First-principles data

[PBEsol] Q³ α-cristobalite SiO₂(101) surface (4.9 SiOH nm⁻²), band of the O-C stretch of CH3 bonded to O (the higher in wavenumber of 2 such; 2 modes per cell) at the reacting site after the step Hf-O-H* + Ti(OMe)4 → Hf-O-Ti(OMe)3* + MeOH (earlier: HfCl4 binds at O-H and loses Cl as HCl, then H2O replaces the grafted group's Cl with OH, releasing HCl (three times)), 1.6 nm² surface cell (remark: such values missed their lab check in r2SCAN+rVV10; the product may have lower forms): harmonic wavenumber (intensity-weighted mean) = 1170 cm-1
[PBEsol on rescaled r2SCAN geometries] AlN (space group F4̄3m, #216), cleavage along the (111) plane, complementary Al- and N-terminated surfaces, initial interplanar distance 1.89 Å at the cleavage plane (remark: not checked against measurements): peak traction (in rigid separation, estimated at r2SCAN's peak opening) = 52.5 GPa
[RPBE//rev-vdW-DF2] atomic C on Co–Si-terminated CoSi(100) in the presence of 3.4 adsorbed CO per nm², supercell area of 1.17 nm² (remark: the same calculation in rev-vdW-DF2 missed its lab check on clean surfaces; the surface itself rearranges): formation energy (against CH4(g) and H2(g)) = 3.07 eV, change in adsorption energy from the clean surface (positive if weaker) = -0.02 eV
[r2SCAN-D4//ωB97X-D3(BJ)] gaseous PdBr2, name: palladium dibromide (remark: not checked against measurements; this method's vertical and adiabatic electronic energies are in an impossible order, so at least one is poor): vertical ionization energy = 9.33 eV, adiabatic ionization energy (the cation is rearranged) = 9.57 eV
[r2SCAN] non-crystalline In–Ga–Zn oxide with [In]:[Ga]:[Zn] = 10:1:1, O atom (bonded to 2 In and 1 Ga; 2.83 Å from the defect) at an O vacancy holding one H (charge +1; as H on metal; the missing O was bonded to 3 In and 1 Ga; nearest metals Ga at 1.9 Å, In at 2.3 Å, In at 2.5 Å, In at 2.8 Å and In at 3.5 Å) (remark: not checked against measurements; a learned potential made the glass; without the cell's charged background, about 0.2 eV higher per unit of positive charge; with the core hole its sign may differ): initial-state O 1s binding-energy shift (relative to its element's mean in the defect-free film) = 0.09 eV, initial-state O 1s binding-energy shift (relative to the same atom without the defect) = 0.06 eV
[r2SCAN] an O vacancy with added N near the interface of amorphous HfO2 on amorphous InGa3Zn2O8, 0.2 Å into the amorphous HfO2 from interface 1 (remark: one site in one model; shallow levels aren't counted; includes a wider rearrangement of the stack; a more oxidized form may be more stable): stable charge with the Fermi level at the VBM of amorphous InGa3Zn2O8 = 5 e
[HSE06] monoclinic HfO2 (space group P21/c), Sc on Hf's site next to Y on Hf's site, charge -1, spin 1/2, about C1 symmetry, nucleus: Sc with 7 O at 2.06 to 2.26 Å, part of the defect, 2.15 Å from the atom with the most spin (remark: this charge is never the stable one): net spin on the atom (in its Voronoi cell) = -0.011 electrons, net s spin on the atom (in its PAW sphere) = -0.001 electrons, net p spin on the atom (in its PAW sphere) = -0.002 electrons, net d spin on the atom (in its PAW sphere) = -0.011 electrons
[rev-vdW-DF2] single Mo-for-Co substitution in the surface plane of CoSi₂(110) with mixed Co/Si termination (remark: this method missed its lab check on pure metals; reference state: metastable, as the impurity lies lower away from the site): segregation energy (from the like site 3.8 Å deep, negative if this site is favored) = -0.85 eV
[PBEsol on r2SCAN+rVV10 geometries] a shorted capacitor of polar (Pca21) HfO2 (111) between Ru(0001) electrodes, 6 cation planes thick, hcp Ru strained to fit the film, abrupt single-domain model, polarization counted from cubic fluorite, with 1/2 H added for each outermost cation at its top interface, polarized away from the top interface (remark: not checked against measurements): shift of the top interface's electron barrier from the stoichiometric interface's = 0.11 eV
[rev-vdW-DF2] Mo(100) with subsurface interstitial H, weakest-bound H at 15.1 atoms/nm² (12/cell), most stable site at 2.15–4.3 Å depth, others still adsorbed (remark: this method missed its lab check on pure metals): energy relative to H on the surface = 1.14 eV
[DD-PBE0 on HSE06 geometries] HfZrO4 (space group Pc), C on O's site next to Sc on Hf's site, polar orthorhombic phase, Hf and Zr in alternate (001) planes, charge +2, spin 1/2, on the O site with 1 Hf and 2 Zr at a mean 2.11 Å, about C1 symmetry, nucleus: Hf with 7 O at 2.02 to 2.30 Å and 1 C at 2.66 Å, 2.66 Å from the atom with the most spin: net spin on the atom (in its Voronoi cell) = 0.000 electrons
[PBEsol] vacancy-compensated Sc-doped Pca2₁ HfO₂, Sc on 6.25% of cation sites and vacancies on 1.56% of O sites, (111) thin film, in-plane biaxial strain -1%, one Hf₃₀Sc₂O₆₃ quasirandom supercell, homogeneous ferroelectric switching along the Pbcm path in which O²⁻ penetrates the cation planes (remark: not checked against measurements): switching barrier = 160.6 meV per formula unit, energy of the reversed state relative to the start, with the dopants left in place = 4.7 meV per formula unit, spontaneous polarization (half the charge switched along c) = 66.5 μC/cm²
[rev-vdW-DF2] atomic H adsorbate on Si-terminated IrSi(011), indexed with b < a < c, with a preadsorbed F density of 5.1 per nm², supercell area of 1.57 nm²: net Bader charge on the adsorbate = -0.03 e, work function change on adsorption = -0.03 eV, highest harmonic wavenumber of the adsorbate = 2132 cm-1
[LC-ωPBE-D3(BJ)/SMD//B3LYP-D4] Si-H bond cleavage in SiH(GeH₃)₂-H (SiGe cluster model) by aqueous NH₂O⁻, plus 3 explicit H2O, etchant conc. 1 M, proceeding associatively on a path other than the lowest found (remark: this method missed its lab check; rough, as a constrained structure stands in for a saddle): Gibbs energy barrier at 25 °C (largest rise from the reactants or any minimum reached first) = 92.4 kJ/mol
[optB88-vdW//rev-vdW-DF2] reaction Ru(MeCp)2* → Ru(cyclo[C(CH2)CHCHCHCH])(MeCp)* + H* on Ru(0001) precovered with 7.5 NH per nm², supercell area of 1.59 nm² (remark: the same calculation in rev-vdW-DF2 missed its lab check on clean surfaces' barriers; the layer has a lower arrangement that the search missed; it binds differently on the clean surface): energy of the transition state less that on the clean surface, both relative to the gas = 0.86 eV
[rev-vdW-DF2] clean RuAl(110), ordered monolayer of the amine C6H7N (R-NH2 → RNH2*, R = phenyl), coverage 3.19 molecules nm⁻², 2 per surface cell (remark: not checked against measurements; r2SCAN+rVV10's magnetism here may be an artefact; a ring has leant over, and binds through its carbons): reaction energy per molecule (from the uncoated surface and the gas, negative if favourable) = -1.52 eV, reaction energy per area (from the uncoated surface and the gas, negative if favourable) = -4.8 eV/nm²
[TASK on r2SCAN+rVV10 geometries] 2H-WS₂ (P63/mmc) doped on the S site to Cl/(Cl + S) = 6.25% (2.3×10²¹ cm⁻³), bulk van der Waals crystal, ordered neutral dopants, lattice fixed at undoped-host r2SCAN+rVV10 values, 3m site, without spin-orbit coupling (remark: not checked against measurements; another form is close in energy, and other methods may prefer it; its carriers are neither clearly free nor bound; the conduction band edge is ill-defined): shift on doping of the fourth-lowest level into which the conduction band edge splits = 0.095 eV, spectral weight of the fourth-lowest level into which the conduction band edge splits = 9 %
[LC-ωPBE-D3(BJ)/SMD//B3LYP-D4 with no outer waters] [Co(NH₂OH)₂(H₂O)₄]^2+ + NH₂OH <=> [Co(NH₂OH)₃(H₂O)₃]^2+ + H₂O (aqueous), ligand, in any protonation state: hydroxylamine (remark: the same calculation in ωB97M-V/SMD missed its lab check; the method's mean absolute error on like measurements is 10.4 log units): log10 of the binding constant at 25 °C = 2.5
[ωB97M-V//ωB97X-D3(BJ)] gas-phase dissociation Nb(SiMe3)Cl4⁺ (rearranged) → Nb(SiMe3)Cl3⁺ + Cl (remark: not checked against measurements; a ground state's spin is unsure): dissociation energy at 0 K = 3.87 eV
[PBEsol ΔSCF on r2SCAN+rVV10 geometries] clean W(110), surface W atom (bonded to H and 10 W, and to C of the adsorbate; level with the adsorbate-free surface's top heavy atom; one of 2 alike) beside the adsorbed product of the step AlMe2(OiPr) → AlMe(OiPr)* + Me*, coverage 0.88 × 10¹⁴ cm⁻² (remark: its lab check passed, but had no case like this; the product may have lower forms): core-level W 4f7/2 binding energy (from the Fermi level, calibrated to one measured line) = 31.25 eV, core-level W 4f7/2 binding-energy shift (relative to the substrate's own line) = -0.15 eV
[HSE06-D3(BJ)//r2SCAN+rVV10] otherwise H-covered Si(001)-(2×1) with SB steps (rebonded), reaction Si2Cl6(g) → SiCl3* + SiCl3* (dissociative adsorption) at two neighbouring rebonded atoms at a step's foot (bare Si and bare Si), 4.73 nm² supercell (remark: not checked against measurements): adsorption energy before reaction (negative if bound) = -1.66 eV, reaction energy (from the separated reactants to the product) = -3.50 eV
[PBEsol] NiSi (space group Pnma, #62), random substitution of silicon by aluminum, 6% of Si sites, equivalent to 3.1 per 100 total lattice sites: root-mean-square displacement of the atoms from their lattice sites = 0.05 Å, largest principal strain against the perfect crystal at equal volume (in any cell, uncertain by up to 2 points) = 1.0 %
[HSE06 on r2SCAN geometries] amorphous In-Ga-Zn oxide (In:Ga:Zn = 5:1:3), O atom (bonded to 2 In and 2 Zn at 1.93 to 2.26 Å), defect-free, quenched sample 5 (remark: such values missed their lab check; a learned potential made the glass): quadrupole coupling C_Q of ¹⁷O = 2.76 MHz
[PBE0-D3(BJ)//ωB97X-D3(BJ)] gas-phase dissociation LaCl2(NHtBu) → LaCl(NHtBu) + Cl (remark: not checked against measurements): bond dissociation energy at 0 K = 5.27 eV